Calculated properties

compound; space group; case; method; remark; bulk modulus [GPa]
TiAu₂In; P4/mmm; -; SevenNet-l3i5 (machine-learned potential); doubtful: it relaxed to a cell whose proportions differ from the given one's by over 8%; 113
ScIrCoSn; F-43m; -; r2SCAN; -; 161
Fe7Ga3; C2/m; -; MACE-MPA-0 (machine-learned potential); -; 142
Tl₂S; P-3m1; at the lattice parameters of Tl₂Se; LDA; doubtful: it relaxed to a cell whose proportions differ from the given one's by over 8%; 21
FeRu₇; Fm-3m; -; MACE-MPA-0 (machine-learned potential); -; 283
Ba₄CuAuBi₂; P4/mmm; -; PBEsol; -; 33
NbSe; P6₃/mmc; -; r2SCAN; -; 156
ordered Ga₀.₅Al₀.₅P₀.₂₅Sb₀.₇₅; C2; -; r2SCAN; -; 62